Computed values

We ran hybrid DFT (HSE06) on monoclinic Na3RhF6 (space group P2_1/c, #14) and found that its calculated energy band gap is 4.70 eV.

We ran DFT (r2SCAN) on Ba5Ta2O10 (space group Cm) and found that its calculated energy band gap is 3.18 eV.

We ran hybrid DFT (HSE06) on rhombohedral CuCd7Rh15TiO32 (space group R3m, #160) and found that its calculated energy band gap is 1.94 eV.

We ran DFT (r2SCAN) on beta-ErH2 (space group Fm-3m, #225) (remark: 4f levels left out) and found that its calculated energy band gap is 0.00 eV.

We ran DFT (r2SCAN) on orthorhombic K2CdO2 (space group Pbcn, #60) and found that its calculated energy band gap is 1.83 eV.

When tetragonal CsKMg2F6 (space group P4/mmm, #123) is calculated with hybrid DFT (HSE06), the calculated energy band gap is 9.22 eV.

We ran DD-r2SCANH with spin-orbit coupling on TlCaCl3 (space group Pnma) and found that its calculated energy band gap is 6.38 eV.

When orthorhombic CaIn2Te4 (space group Cccm, #66) is calculated with hybrid DFT (HSE06), the calculated energy band gap is 1.48 eV.

When rhombohedral TlGaO2 (space group R32, #155) is calculated with r2SCAN+rVV10, the calculated energy band gap is 2.81 eV.

We ran DFT (r2SCAN) on NaBaAl4O6N (space group P63mc) and found that its calculated energy band gap is 5.33 eV.

We ran hybrid DFT (HSE06) on TlOCl (space group Aem2) and found that its calculated energy band gap is 1.94 eV.

We ran r2SCAN+rVV10 on tetragonal BaCu2SeS (space group I4mm, #107) and found that its calculated energy band gap is 0.66 eV.

We ran hybrid DFT (HSE06) on monoclinic B4O5Cl2 (space group C2, #5) and found that its calculated energy band gap is 7.03 eV.

When monoclinic TaVO5 (space group P2_1/c, #14) is calculated with r2SCAN+rVV10, the calculated energy band gap is 2.79 eV.

We ran DFT (r2SCAN) on trigonal BaGa2H2 (space group P-3m1, #164) and found that its calculated energy band gap is 0.00 eV.

We ran DD-r2SCANH on trigonal Li2MgO2 (space group P-3m1, #164) and found that its calculated energy band gap is 8.93 eV.

We ran hybrid DFT (HSE06) on antiperovskite K3OI and found that its calculated energy band gap is 2.37 eV.

We ran hybrid DFT (HSE06) on rhombohedral Na3YH2O2 (space group R-3m, #166) and found that its calculated energy band gap is 4.72 eV.

We ran hybrid DFT (HSE06) on cubic PbCuBS3 (space group P2_13, #198) and found that its calculated energy band gap is 2.17 eV.

When tetragonal CsBrF (space group I4/mmm, #139) is calculated with DD-r2SCANH with spin-orbit coupling, the calculated energy band gap is 5.60 eV.

We ran hybrid DFT (HSE06) on tetragonal NaTl2YCl6 (space group I4/m, #87) and found that its calculated energy band gap is 5.01 eV.

When tetragonal LaNiP (space group I4_1md, #109) is calculated with DFT (r2SCAN), the calculated energy band gap is 0.00 eV.

We ran hybrid DFT (HSE06) on TaO(PO4) (space group P4/n) and found that its calculated energy band gap is 5.57 eV.

When monoclinic PbBiF5 (space group Pm, #6) is calculated with DFT (r2SCAN), the calculated energy band gap is 5.15 eV.